First-principles data

| Formula | Symmetry | System | Method | Remark | Surface formation energy [J/m2] | observed |
|---|---|---|---|---|---|---|
| Mg$_2$SrF$_6$ | P$\bar{3}$1m | (11$\bar{2}$0) face, 7.9 Å thick | PET-MAD-S 1.6+D3(BJ) (machine-learned potential) | - | 0.9 | - |
| LaScC | Pmmn | (010) surface, 13.7 Å film | PBEsol | - | 0.9 | - |
| ZnSe | R3m | (11-20) surface, 9.9 Å film | Stillinger-Weber (force field) | - | 1.0 | ZnSe (F-43m): surface energy 0.6 J/m² ((110) face, fracture energy, fracture experiments) |
| Zr$_4$SiC$_2$P | P$\bar{6}$m2 | (11$\bar{2}$0) face, 5.0 Å thick | HSE12 | doubtful: it includes the strain energy of another functional's geometry | 2.2 | - |
| Ba$_2$SiO$_4$ | P2$_1$/m | (010) face, 11.4 Å thick | MACE-MPA-0 (machine-learned potential) | - | 0.6 | - |
| Al$_3$Ag$_2$ | R$\bar{3}$m | (10$\bar{1}$1) face, 7.6 Å thick | LDA | doubtful: it includes the strain energy of another functional's geometry | 1.3 | - |
| Mg2PtAl | P63/mmc | (11-20) surface, 10.9 Å film | HSE12 | doubtful: it includes the strain energy of another functional's geometry | 1.4 | - |
| SrMgGe | Pnma | (001) surface, 16.9 Å film | PET-MAD-S 1.6 (machine-learned potential) | - | 0.8 | - |
| L10 FeNi | P4/mmm | (110) surface, 7.0 Å film | MACE-MPA-0 (machine-learned potential) | - | 2.6 | - |
| PdBaSi$_3$ | I4mm | (100) face, 8.7 Å thick | AM05 | doubtful: it includes the strain energy of another functional's geometry | 0.9 | - |
| GaRh$_5$Y$_6$ | Immm | (001) face, 7.2 Å thick | PBEsol | - | 1.4 | - |
| FeB-type ZrSi | - | (110) face, 6.6 Å thick | PBEsol | - | 2.1 | - |
| RhLaGe | C2/m | (110) face, 8.2 Å thick | r2SCAN | - | 1.4 | - |
| In$_6$Rh$_5$ | Immm | (001) face, 20.3 Å thick | PET-MAD-S 1.6 (machine-learned potential) | - | 1.2 | - |
| Ni$_8$Sb | I4/mmm | (110) face, 10.6 Å thick | vdW-DF-C09 | doubtful: it includes the strain energy of another functional's geometry | 3.2 | - |
| ZnRh$_2$Ta | I4/mmm | (100) face, 8.1 Å thick | r²SCAN+SOC | - | 2.5 | - |
| Pb$_2$AlTi$_5$ | I4/mcm | (100) face, 10.6 Å thick | LDA | doubtful: it includes the strain energy of another functional's geometry | 1.8 | - |
| Al$_4$CuPdY$_2$ | Amm2 | (010) face, 8.5 Å thick | HSE06 | doubtful: it includes the strain energy of another functional's geometry | 1.6 | - |
| Ag$_2$Te$_3$ | Immm | (001) face, 5.0 Å thick | HSE06 | doubtful: it includes the strain energy of another functional's geometry | 0.3 | - |
| AlTa$_4$Si | I422 | (100) face, 6.2 Å thick | r2SCAN | - | 3.2 | - |
| La3RhAg2In3 | P-62m | (10-10) surface, 13.0 Å film | PBEsol | - | 1.0 | - |
| Pd$_4$HfMg$_3$ | P4/mmm | (110) face, 6.9 Å thick | WC | doubtful: it includes the strain energy of another functional's geometry | 1.4 | - |
| BaMg | P4/mmm | (101) surface, 12.1 Å film | PET-OMat-S (machine-learned potential) | - | 0.3 | - |
| Mo$_2$VTiN$_4$ | P3m1 | (11$\bar{2}$0) face, 5.6 Å thick | r2SCAN | - | 2.5 | - |